DFT results

Calculations on Ir2 La1 Mg5 (Immm) with r²SCAN yield a magnitude of the Ir quadrupole coupling constant of 217 MHz and a highest Ir NQR frequency of 109 MHz. Calculations on Co1 Li1 Na1 O3 (C2/c) with r²SCAN yield a Weiss constant θ of -99 K. With r²SCAN, we obtain for Ba6 Pd2 Pt1 (Pnnm) an electric field gradient V<sub>zz</sub> at Pt of 7.04 ×10²¹ V/m² and a (V<sub>xx</sub> − V<sub>yy</sub>)/V<sub>zz</sub> at the Pt site of 0.54. With r2SCAN+U+rVV10 shifted to the HSE06 gap, we obtain for Fr2CoCl5 (I4mm) an ordinary index n<sub>o</sub> at 589 nm (E ⊥ c) of 2.03 and a refractive index along the c axis at 589 nm of 1.29. Calculations on Au1 Fr1 Po1 (Pmma) with r2SCAN+rVV10 shifted to the HSE06 gap yield a direct absorption coefficient at 589 nm of 3.9 per μm. Calculations on Cr1 F1 O4 S1 (C2/c) with r2SCAN+U yield a one-dimensional rms displacement of Cr atoms at 298 K of 0.066 Å, a one-dimensional rms displacement of S atoms at 298 K of 0.067 Å, a one-dimensional rms displacement of O atoms at 298 K of 0.099 Å and a one-dimensional rms displacement of F atoms at 298 K of 0.098 Å. Calculations on interstitial H in Ba4Hf3O10 (I4/mmm) (in the growth that favours it most) with r2SCAN with HSE06 band edges yield a defect formation energy with E<sub>F</sub> halfway between the VBM and CBM of 0.83 eV. Calculations on a fluorine atom occupying a selenium lattice site in Bi2 O2 Se3 Sr2 (C2/m) (Wyckoff 4i, x = 0.37, y = 0, z = 0.29, growth conditions giving the defect its lowest formation energy) with r2SCAN with HSE06 band edges (remark: further charges may be stable) yield a formation energy at the VBM for charge state +1 of 0.49 eV.